YAuAl4Si2 in R-3m by r²SCAN -> absorptive part of the interband relative permittivity at 0.5 eV 21, absorptive part of the interband relative permittivity at 0.75 eV 19, absorptive part of the interband relative permittivity at 1 eV 11, absorptive part of the interband relative permittivity at 1.25 eV 12, absorptive part of the interband relative permittivity at 1.5 eV 14, absorptive part of the interband relative permittivity at 2 eV 20